First-principles data

formula  symmetry  system  theory  result
Co2PtNi5  P4/mmm  -  PBEsol  atomic volume 11.1 Å³ per atom
HfTiMo2CN3  P3m1  +3.6% uniaxial strain along [1-100]  PET-OMAD-S (machine-learned potential)  strain energy 15.54 meV atom⁻¹; applied uniaxial stress (σ > 0 for tension) 13.25 GPa
ScIn2GaO6  R3  -  LDA  computed lowest direct bandgap 2.285 eV
Ge2BiSbTeSe4  Cm  -  PBEsol  atomic volume 26.9 Å³ per atom